First-principles data

Formula	Space group	Case	Theory	Remark	Net spin on the atom (in its Voronoi cell) [electrons]
diamond cubic Si	Fd-3m	interstitial Cd, charge +1, spin 1/2, about Td symmetry, nucleus: Cd with 10 Si at 2.53 to 2.80 Å, part of the defect and with the most spin	r2SCAN on HSE06 geometries	this charge is never the stable one; probably depends on the cell's size	0.133
α-quartz SiO2	P3221	B on Si's site next to Ge on Si's site, charge +1, spin 1, about C1 symmetry, nucleus: Si with 4 O at 1.59 to 1.69 Å, 1.69 Å from the atom with the most spin	DD-PBE0 on HSE06 geometries	HSE06, which gave the structure, may spread the hole too far	-0.009
m-HfO₂	-	oxygen monovacancy (V_O), charge +1, spin 1/2, on the O site with 3 Hf at a mean 2.08 Å, about C1 symmetry, nucleus: Hf with 7 O at 2.04 to 2.24 Å, 6.25 Å from the atom with the most spin	DD-PBE0 on HSE06 geometries	-	0.004
4H-SiC	P6₃mc	fluorine-vacancy pair (Fᵢ–V_Si), 4H polytype, charge -1, spin 1, on the hexagonal site of Si, about Cs symmetry, nucleus: Si with 4 C at 1.81 to 1.91 Å, 1.81 Å from the atom with the most spin, mean of 2 alike	PBEsol on HSE06 geometries	-	0.011